Simulation summary

We ran HSE06 on the N–P complex (N_i–P_N) in wurtzite gallium(III) nitride (P63mc) (charge 0, spin 1/2, about Cs symmetry, nucleus: Ga with 4 N at 1.91 to 1.96 Å, 4.7 Å from the atom with the most spin, mean of 2 alike) (remark: the isotropic part lacks core polarization) and found that its isotropic ⁶⁹Ga hyperfine coupling a is 24.0 MHz and its axial ⁶⁹Ga hyperfine coupling b (A∥ = a + 2b) is 2.16 MHz.
We ran DD-PBE0 on HSE06 geometries on the Ga–N complex (Ga_i–N_O) in monoclinic gallium(III) oxide (charge +1, spin 1/2, on the O site with 3 Ga at a mean 1.87 Å, about Cs symmetry, nucleus: Ga with 3 O at 1.85 to 1.95 Å, 1 N at 1.96 Å and 1 Ga at 2.52 Å, part of the defect and with the most spin) (remark: this charge is never the stable one; the isotropic part lacks core polarization) and found that its isotropic ⁶⁹Ga hyperfine coupling a is 1847 MHz and its axial ⁶⁹Ga hyperfine coupling b (A∥ = a + 2b) is 64.7 MHz.